Computed values

Crystal	Functional	Remark	Result
the reaction SiH2* → SiH* + H* on Mo(110)	harmonic transition-state theory on rev-vdW-DF2	this method missed its lab check on barriers	log₁₀ of the forward rate constant kf (s⁻¹) at 200 °C 11.5; log₁₀ of the forward rate constant kf (s⁻¹) at 300 °C 11.7; log₁₀ of the forward rate constant kf (s⁻¹) at 400 °C 11.9; log10(k_rev/s⁻¹) at 300 °C, per site at unit coverages 8.6
*CH2NH → *CHNH + *H over Ru(10-15)	harmonic transition-state theory on rev-vdW-DF2	this method missed its lab check on barriers	log₁₀ of the forward rate constant kf (s⁻¹) at 200 °C 10.2; log₁₀ of the forward rate constant kf (s⁻¹) at 300 °C 10.6; log₁₀ of the forward rate constant kf (s⁻¹) at 400 °C 10.9; log10(k_rev/s⁻¹) at 300 °C, per site at unit coverages 5.5; log10 of the probability of reaction per surface impingement from the gas at 300 °C 0.0
the reaction CF3C(O)CO* → CF3CO* + CO* on Rh(211)	harmonic transition-state theory on RPBE//rev-vdW-DF2	-	log₁₀ of the forward rate constant kf (s⁻¹) at 200 °C 7.1; log₁₀ of the forward rate constant kf (s⁻¹) at 300 °C 8.1; log₁₀ of the forward rate constant kf (s⁻¹) at 400 °C 8.9; log10(k_rev/s⁻¹) at 300 °C, per site at unit coverages -4.8